Calculated properties

crystal; symmetry; method; remark; energy of mixing from Ta and In in the Im-3m structure [meV/atom]
cubic Ta3In5; Im-3m; PET-OMAD-S (machine-learned potential); doubtful: the cell and its end members may not have kept one structure; 420.0
cubic Ta3In; Fm-3m; PBE; doubtful: the cell and its end members may not have kept one structure; 220.7